First-principles data

crystal	space group	case	functional	remark	result
glassy InGaZnO₄	-	O atom (bonded to 1 In, 1 Ga and 1 Zn; 3.37 Å from the defect) at an O vacancy holding two H (charge 0; as two H on metals; the missing O was bonded to 2 In and 1 Ga; nearest metals In at 2.0 Å, Ga at 2.0 Å, In at 2.9 Å, Ga at 3.6 Å and Ga at 3.9 Å)	r2SCAN	such values missed their lab check; a learned potential made the glass; includes a lasting rearrangement of the glass	quadrupole coupling C_Q of ¹⁷O 5.92 MHz; field-gradient asymmetry η 0.50
adsorbed SiCl₃CH₃ on Cu(111)	-	-	rev-vdW-DF2	this method missed its lab check on binding energies	harmonic free energy of adsorption at 10 Pa (200 °C) 0.79 eV; harmonic free energy of adsorption at 10 Pa (300 °C) 1.03 eV; harmonic free energy of adsorption at 10 Pa (400 °C) 1.26 eV
gas-phase reaction Cu(acac)(SMe2) → Cu(acac) + Me2S	-	acac: acetylacetonato	CCSD(T)//PBE0-D3(BJ)	-	bond dissociation enthalpy at 298 K 125.8 kJ/mol
gas-phase reaction Si(CH3)3(N(CH3)2) + Si(OH)(OSiH3)3 → Si(OH)(CH3)3 + Si(OSiH3)3(N(CH3)2)	-	second reactant: a molecular model of a lone silanol; surface modeled: silica	transition-state theory with Eckart tunneling on ωB97M-V//ωB97X-D3(BJ)	not checked against measurements; part of the path wasn't followed, so the barrier may be higher	log10 of the reaction probability per collision (100 °C, high-pressure limit) -20.1; log10 of the reaction probability per collision (200 °C, high-pressure limit) -18.0; log10 of the reaction probability per collision (300 °C, high-pressure limit) -16.5; log10 of the reaction probability per collision (400 °C, high-pressure limit) -15.5
gas-phase dissociative electron attachment e⁻ + HfCpBr → HfBr + Cp⁻	-	-	PBE0-D3(BJ)//ωB97X-D3(BJ)	not checked against measurements; a ground state's spin is unsure	thermochemical threshold energy at 0 K 3.02 eV
bare (110)-oriented molybdenum surface	-	C atom (in C10H9ClHf; bonded to H, 2 C and Hf, and to Mo of the surface; one of 2 alike) of reacted HfCp2Cl2 (split into C10H9ClHf (on Mo), H (on Mo) and Cl (on Mo)), surface concentration Γ = 0.89 nm⁻²	r2SCAN on r2SCAN+rVV10 geometries	other products may be lower	Bader charge of C (ground state) -0.32 e; Bader charge of C (with the core hole, counting its charge) -1.30 e; adsorbate's gain of Bader electrons with the core hole (which overstates the charge transfer) 0.81; range of the initial-state C 1s shifts over the like atoms (highest less lowest) 0.29 eV
gas-phase reaction cyclo[CH2CH2CH2CH2CH2] → cyclo[CH2CH2CH2CH2CH] + H	-	-	a collision-limit estimate on r2SCAN-D4//PBE0-D3(BJ) with Lindemann falloff	not checked against measurements	log10 of an upper bound on the rate constant in s⁻¹ (300 °C, in 100 Pa of N2) -16.3
the reaction Ru(PhEt)(chd)* → Ru(chd)* + PhEt* on Ru(0001) precovered with 0.6 PhEt per nm²	-	1.59 nm² cell, PhEt: ethylbenzene, chd: 1,3-cyclohexadiene	harmonic transition-state theory on r2SCAN+rVV10//rev-vdW-DF2	the same calculation in rev-vdW-DF2 missed its lab check on clean surfaces' barriers; any barrier to entering the layer is left out; DFT didn't follow the whole path; may be too fast, as any rise to the separated fragments isn't counted	log10 of the reaction probability per collision from the gas (300 °C, if the layer doesn't block it) 0.0
Al vacancy on Al/Ta-terminated D022 Al3Ta(112)	-	bulk-truncated surface	r2SCAN + transition-state theory with r2SCAN vibrations	this method missed its lab check on pure metals' adatoms; its lowest form is Ta vacancy plus Ta on Al's site	log10 of the defect's own diffusion coefficient in cm²/s at 300 °C (along [11-1]) -20.2; log10 of the surface mass-transport diffusivity δD in cm³/s at 100 °C (along [11-1], stoichiometric crystal) -54.4; log10 of the surface mass-transport diffusivity δD in cm³/s at 300 °C (along [11-1], stoichiometric crystal) -38.5; log10 of the surface mass-transport diffusivity δD in cm³/s at 400 °C (along [11-1], stoichiometric crystal) -34.1
3 Ir atoms clustered on an α-cristobalite SiO₂(101) surface having 4.9 single surface hydroxyls (one OH per Si) per nm²	-	adsorption only, no surface reaction	PBEsol	the same calculation in r2SCAN+rVV10 missed its lab check; may include a change of the surface itself; rests on an intact structure that is metastable against reacting with the surface	energy of the heaped or upright form less the flat-lying form -0.19 eV
bixbyite In₂O₃	Ia3̄, No. 206	diffusion of the Ga_In-Vac_In complex, path: the lowest for long-range travel, charge -3	PBEsol	a rival form or path lies close; not checked against measurements	lowest principal value of the saddle's elastic dipole less the ground state's orientation average (positive if it expands the crystal) -8.2 eV; middle principal value of the saddle's elastic dipole less the ground state's orientation average (positive if it expands the crystal) 0.7 eV; highest principal value of the saddle's elastic dipole less the ground state's orientation average (positive if it expands the crystal) 6.9 eV
the gas-phase silylation Ni(acac)2 + Si2H6 → Ni(SiH3)(acac) + SiH3OC(CH3)(CHC(CH3)(O))	-	acac: acetylacetonate	ωB97X-D3(BJ)	a ground state's spin is unsure	reaction entropy at 298 K and 1 bar 29.7 J/(mol K); zero-point contribution to the reaction enthalpy 3.2 kJ/mol
monoclinic HfO₂	P2₁/c, No. 14	substitutional nitrogen on the oxygen site, 4e site, 3×Hf + 1×O coordination, d_avg = 2.19 Å, μ_i = μ_i(pure element)	rev-vdW-DF2 with HSE06 band edges	not checked against measurements	formation energy with Fermi level in mid gap 4.70 eV; most stable charge with Fermi level in mid gap -1 e
glassy Ga₂O₃	-	Ga atom (neighbours O at 1.83, 1.88, 1.93, 1.95 and 2.14 Å; nearest metal Ga at 2.91 Å; 3.73 Å from the defect) at interstitial H (charge 0; as a hydroxyl; nearest metals Ga at 2.2 Å, Ga at 2.6 Å, Ga at 2.7 Å, Ga at 2.7 Å and Ga at 2.7 Å)	r2SCAN	not checked against measurements; a learned potential made the glass; this method's Ga and In couplings were 30 to 70% too small in two measured radicals; the isotropic part lacks core polarization; this form is never the stable one in HSE06	isotropic ⁶⁹Ga hyperfine coupling -19.1 MHz; principal ⁶⁹Ga hyperfine value (smallest in size) -18.8 MHz; principal ⁶⁹Ga hyperfine value (middle in size) -18.9 MHz; principal ⁶⁹Ga hyperfine value (largest in size) -19.5 MHz
solid Rh(C6H4F3)(PMe3)(C2H4) (C6H4F3 has SMILES FC(F)(F)[c-]1cccc1)	-	orthorhombic molecular crystal in Pbca with 8 formula units in the unit cell	rev-vdW-DF2	-	density 1.779 g/cm³; shortest lattice constant 10.594 Å; middle lattice constant 14.259 Å; longest lattice constant 16.814 Å
fragmentation of an isolated InCl₂(NH₂) molecule into InCl₂⁻ and NH₂ upon electron attachment	-	-	r2SCAN-D4//ωB97X-D3(BJ)	not checked against measurements	thermochemical threshold energy at 0 K -0.51 eV
amorphous InGaZnO_x (In/Ga/Zn molar ratio 10/1/1)	-	In atom (neighbours O at 2.13, 2.14, 2.14, 2.15 and 2.24 Å; nearest metal Ga at 3.26 Å; 5.5 Å from the defect) at an O vacancy holding one H (charge 0; as H on metal; the missing O was bonded to 3 In; nearest metals In at 2.1 Å, In at 2.1 Å, In at 3.1 Å, In at 3.7 Å and Ga at 3.7 Å)	r2SCAN	not checked against measurements; a learned potential made the glass; it may ionize in a larger cell; this method's Ga and In couplings were 30 to 70% too small in two measured radicals; the isotropic part lacks core polarization; this form is never the stable one in HSE06	isotropic ¹¹⁵In hyperfine coupling 191 MHz; principal ¹¹⁵In hyperfine value (smallest in size) 187 MHz; principal ¹¹⁵In hyperfine value (middle in size) 188 MHz; principal ¹¹⁵In hyperfine value (largest in size) 197 MHz
amorphous InGaO_x (In/Ga = 2/1)	-	O atom (bonded to 2 In and 1 Ga at 1.85 to 2.22 Å), defect-free, melt-quenched sample 2	LAK on r2SCAN geometries	such values missed their lab check; a learned potential made the glass	quadrupole coupling C_Q of ¹⁷O 5.35 MHz
cyclo[CH(SiI₂)CHCHCHCH]* → cyclo[CH(SiI)CHCHCHCH]* + I* on C54-type TiSi₂(111) with Si termination	-	-	r2SCAN+rVV10//rev-vdW-DF2	the same calculation in rev-vdW-DF2 missed its lab check	activation barrier from the adsorbed reactant 0.08 eV
Ir	Fm3̄m, No. 225	Ir-site Mn at the energy barrier top for 1/6[112̄] shear on (111)	r2SCAN	-	Bader charge of Mn (on the site nearest the fault plane) 1.00 e; distance from Mn to its nearest atom (on the site nearest the fault plane) 2.665 Å; Bader charge of Mn (far from the fault) 1.01 e; distance from Mn to its nearest atom (far from the fault) 2.706 Å; relaxation volume (far from the fault) -0.9 Å³
regular Si-Si bond site with oxygen added near the interface between SiO₂ and a (001)-oriented Si substrate (model 3)	-	1.6 Å from interface 1 on the Si side	r2SCAN	one site in one model; a metastable level in HSE06; the defect moves or rebonds away from this site; the same calculation in HSE06 missed its lab check	transition level above valence band of Si (+2/+1) 0.10 eV
product complex for the gas-phase ligand-exchange reaction Al(C₂H₅)₃ + Al(CH₃)₃ → Al(C₂H₅)₂(CH₃) + Al(C₂H₅)(CH₃)₂	-	singlet state	ωB97M-V//ωB97X-D3(BJ)	not checked against measurements	enthalpy at 298 K relative to the separated reactants -90.7 kJ/mol
aqueous conversion of [NbO(NO3)(OH)2(H2O)2] (distorted octahedral, singlet, ligand bound by 1 O) to [NbO(NO3)(OH)2(H2O)2] (pentagonal bipyramidal, singlet, ligand bound by 2 O)	-	ligand, in any protonation state: nitrate	r2SCAN-D4/SMD//B3LYP-D4 with no outer waters	not checked against measurements	standard Gibbs energy change at 25 °C 9.9 kJ/mol
Cl-covered cubic TaN(100) at a coverage of 1.3 Cl atoms/nm², starting from the clean surface	-	lateral cell area of 0.77 nm²	r2SCAN+rVV10	the starting surface has a lower form	number of broken back bonds in the cell 0.0